Computed values

Calculations on the gas-phase dissociative electron attachment e⁻ + Te(NMe2)(OH) → Te(NMe2) + OH⁻ with B2GP-PLYP-D3(BJ)//ωB97X-D3(BJ) (remark: not checked against measurements) yield a thermochemical threshold energy at 0 K of 0.93 eV.

With CCSD(T)//ωB97X-D3(BJ), we obtain for neutral loss of NH2 on electron ionization of gaseous Ga(NH2)3 (products: Ga(NH2)2⁺ + NH2 + 2 e⁻) (remark: not checked against measurements) a thermochemical threshold energy at 0 K of 10.53 eV.

With r2SCAN-D4//ωB97X-D3(BJ), we obtain for the gas-phase dissociative electron attachment e⁻ + SnCl(OEt) → Sn(OEt) + Cl⁻ (remark: not checked against measurements) a thermochemical threshold energy at 0 K of 0.64 eV.

Calculations on the gas-phase dissociative ionization e⁻ + GeMe2(NH2) → GeMe2⁺ + NH2 + 2 e⁻ with PBE0-D3(BJ)//ωB97X-D3(BJ) (remark: not checked against measurements) yield a thermochemical threshold energy at 0 K of 10.30 eV.

With CCSD(T)//ωB97X-D3(BJ), we obtain for electron-impact dissociative attachment of ZnBr2 gas forming ZnBr and Br⁻ (remark: not checked against measurements) a thermochemical threshold energy at 0 K of 0.64 eV.

Calculations on the gas-phase ion-pair formation e⁻ + TeH(NMe2) → TeH⁻ + NMe2⁺ + e⁻ with r2SCAN-D4//ωB97X-D3(BJ) (remark: not checked against measurements; a ground state's spin is unsure; the ion is taken intact, though it has a lower isomer) yield a thermochemical threshold energy at 0 K of 8.06 eV.

With PBE0-D3(BJ)//ωB97X-D3(BJ), we obtain for the gas-phase dissociative ionization e⁻ + Si(NMe2)3(NEtMe) → Si(NMe2)3⁺ + NEtMe + 2 e⁻ (remark: not checked against measurements) a thermochemical threshold energy at 0 K of 8.96 eV.

Calculations on the gas-phase dissociative ionization e⁻ + OEt → HCHO⁺ + CH3 + 2 e⁻ (parent molecule: ethoxyl radical) with r2SCAN-D4//ωB97X-D3(BJ) (remark: not checked against measurements; a structure keeps a stray imaginary mode) yield a thermochemical threshold energy at 0 K of 11.21 eV.

Calculations on the reaction Ti(O)H(g) + e⁻ → TiO⁺(g) + H(g) + 2e⁻ with B2GP-PLYP-D3(BJ)//ωB97X-D3(BJ) (remark: not checked against measurements) yield a thermochemical threshold energy at 0 K of 9.23 eV.

Calculations on the gas-phase dissociative electron attachment e⁻ + InHMeCl → InHMe + Cl⁻ with PBE0-D3(BJ)//ωB97X-D3(BJ) (remark: not checked against measurements) yield a thermochemical threshold energy at 0 K of 0.70 eV.

With r2SCAN-D4//ωB97X-D3(BJ), we obtain for the gas-phase ion-pair formation e⁻ + Co(CO)(NO)(OH2) → Co(NO)(OH2)⁻ (as loosely held pieces) + CO⁺ + e⁻ (remark: not checked against measurements) a thermochemical threshold energy at 0 K of 15.37 eV.

With ωB97M-V//ωB97X-D3(BJ), we obtain for the gas-phase dissociative ionization e⁻ + TaCl5(NCMe) → TaCl4(NCMe)⁺ + Cl + 2 e⁻ (NCMe: acetonitrile) (remark: not checked against measurements) a thermochemical threshold energy at 0 K of 10.04 eV.

Calculations on the gas-phase reaction e + ReOCl3 → ReOCl2 + Cl⁺ + 2e with CCSD(T)//ωB97X-D3(BJ) (remark: not checked against measurements; some of this molecule's thresholds have a large triples correction) yield a thermochemical threshold energy at 0 K of 15.88 eV.

With PBE0-D3(BJ)//ωB97X-D3(BJ), we obtain for the gas-phase ion-pair formation e⁻ + TiCl3(acac) → TiCl2(acac)⁺ + Cl⁻ + e⁻ (acac: acetylacetonato) (remark: not checked against measurements) a thermochemical threshold energy at 0 K of 6.36 eV.

Calculations on the gas-phase dissociative ionization e⁻ + CrO2Cl2 → CrOCl2⁺ + O + 2 e⁻ with CCSD(T)//ωB97X-D3(BJ) (remark: not checked against measurements; some of this molecule's thresholds have a large triples correction; spin-contaminated) yield a thermochemical threshold energy at 0 K of 14.86 eV.

With B2GP-PLYP-D3(BJ)//ωB97X-D3(BJ), we obtain for the gas-phase dissociative electron attachment e⁻ + HfCl3(NEtMe) → HfCl3⁻ + NEtMe (remark: not checked against measurements) a thermochemical threshold energy at 0 K of 3.02 eV.

With r2SCAN-D4//ωB97X-D3(BJ), we obtain for the fragmentation of an isolated MnCl(CO)4 molecule into MnCl(CO)3⁻ and CO upon electron attachment (remark: not checked against measurements; the double hybrid and the other functionals disagree) a thermochemical threshold energy at 0 K of -1.18 eV.

Calculations on electron-impact dissociative attachment of IrOI2 gas forming IrOI and I⁻ with B2GP-PLYP-D3(BJ)//ωB97X-D3(BJ) (remark: not checked against measurements; a ground state's spin is unsure) yield a thermochemical threshold energy at 0 K of -0.39 eV.

Calculations on the reaction RuF2(NH2)(g) + e⁻ → RuF(NH2)⁺(g) + F(g) + 2e⁻ with CCSD(T)//ωB97X-D3(BJ) (remark: not checked against measurements; a ground state's spin is unsure) yield a thermochemical threshold energy at 0 K of 12.58 eV.

Calculations on the gas-phase dissociative ionization e⁻ + MoCl3(OEt) → MoCl3 + OEt⁺ (rearranged) + 2 e⁻ with PBE0-D3(BJ)//ωB97X-D3(BJ) (remark: not checked against measurements) yield a thermochemical threshold energy at 0 K of 9.59 eV.

Calculations on the gas-phase dissociative electron attachment e⁻ + TiCpF3 → TiCpF2⁻ + F with r2SCAN-D4//ωB97X-D3(BJ) (remark: not checked against measurements; a ground state's spin is unsure) yield a thermochemical threshold energy at 0 K of 5.08 eV.

With B2GP-PLYP-D3(BJ)//ωB97X-D3(BJ), we obtain for the fragmentation of an isolated Hf(SH)3 molecule into Hf(SH)2⁻ and SH upon electron attachment (remark: not checked against measurements) a thermochemical threshold energy at 0 K of 2.71 eV.

Calculations on electron-impact ion-pair formation from gas-phase CuCl(CO) producing CuCl⁻ and CO⁺ with PBE0-D3(BJ)//ωB97X-D3(BJ) (remark: not checked against measurements) yield a thermochemical threshold energy at 0 K of 14.41 eV.

Calculations on the gas-phase dissociative electron attachment e⁻ + MoCl3(OiPr) → MoCl3⁻ + OiPr with B2GP-PLYP-D3(BJ)//ωB97X-D3(BJ) (remark: not checked against measurements) yield a thermochemical threshold energy at 0 K of 1.24 eV.

With B2GP-PLYP-D3(BJ)//ωB97X-D3(BJ), we obtain for the gas-phase dissociative electron attachment e⁻ + n-C6H14 → CH3CH2CHCH2CH2CH3⁻ + H (parent molecule: hexane) (remark: not checked against measurements) a thermochemical threshold energy at 0 K of 4.17 eV.

With CCSD(T)//ωB97X-D3(BJ), we obtain for the reaction SiHFClBr(g) + e⁻ → SiHClBr⁺(g) + F(g) + 2e⁻ (remark: not checked against measurements) a thermochemical threshold energy at 0 K of 14.31 eV.

Calculations on dissociative ionization of gaseous SnHCl2 by electron impact to give rearranged SnHCl⁺, neutral Cl and 2 outgoing electrons with ωB97M-V//ωB97X-D3(BJ) (remark: not checked against measurements) yield a thermochemical threshold energy at 0 K of 10.94 eV.

Calculations on the gas-phase dissociative ionization e⁻ + Fe(CO)3(NCMe) → Fe(CO)2(NCMe) + CO⁺ + 2 e⁻ (NCMe: acetonitrile) with PBE0-D3(BJ)//ωB97X-D3(BJ) (remark: not checked against measurements; a ground state's spin is unsure) yield a thermochemical threshold energy at 0 K of 15.45 eV.

Calculations on the gas-phase dissociative ionization e⁻ + Hf(NH2)(NMe2) → Hf(NMe2) + NH2⁺ + 2 e⁻ with r2SCAN-D4//ωB97X-D3(BJ) (remark: not checked against measurements) yield a thermochemical threshold energy at 0 K of 15.26 eV.

With CCSD(T)//ωB97X-D3(BJ), we obtain for the gas-phase dissociative ionization e⁻ + GaMe2(OEt) → GaMe(OEt)⁺ + CH3 + 2 e⁻ (remark: not checked against measurements) a thermochemical threshold energy at 0 K of 9.68 eV.

Calculations on the gas-phase dissociative electron attachment e⁻ + InCl2(OEt) → InCl(OEt)⁻ + Cl with ωB97M-V//ωB97X-D3(BJ) (remark: not checked against measurements) yield a thermochemical threshold energy at 0 K of 0.75 eV.

With PBE0-D3(BJ)//ωB97X-D3(BJ), we obtain for the gas-phase ion-pair formation e⁻ + nacnac → CH3NCCHC(CH3)NCH3⁺ + CH3⁻ + e⁻ (parent molecule: the neutral radical of the N,N'-dimethyl-2,4-pentanediiminato ligand) (remark: not checked against measurements) a thermochemical threshold energy at 0 K of 9.07 eV.